{"compound": "Co(0001) with adsorbed SiF2 and no other surface species or termination layer", "system": "non-dissociative adsorption, θ = 1.19 nm⁻²", "method": "vdW-DF2", "shortest bond from adsorbate Si to surface Co [angstrom]": 2.30}
{"compound": "SiCH3* on Co/Si-terminated CoSi2(110)", "method": "rev-vdW-DF2", "shortest Si–Co bond length between adsorbate and surface [angstrom]": 2.58, "nearest-neighbor distance from adsorbate Si to surface Si [angstrom]": 2.60, "C-H bond length of the adsorbed species [angstrom]": 1.10, "C-Si bond length of the adsorbed species [angstrom]": 1.89}
{"compound": "SiH3Cl* on Co/Si-terminated CoSi(100)", "method": "rev-vdW-DF2", "shortest Si–Co bond length between adsorbate and surface [angstrom]": 2.24, "shortest H–Co bond length between adsorbate and surface [angstrom]": 1.53, "shortest Cl–Co bond length between adsorbate and surface [angstrom]": 2.35, "d_max(Si-H) within the adsorbate [angstrom]": 1.85, "Si-Cl bond length of the adsorbed species [angstrom]": 2.29}
{"compound": "Si2 adsorbed on Al/Co-terminated CoAl(110)", "method": "rev-vdW-DF2", "shortest Si–Co bond length between adsorbate and surface [angstrom]": 2.27, "shortest Si–Al bond length between adsorbate and surface [angstrom]": 2.73, "intramolecular Si–Si bond length of the adsorbed species [angstrom]": 2.51}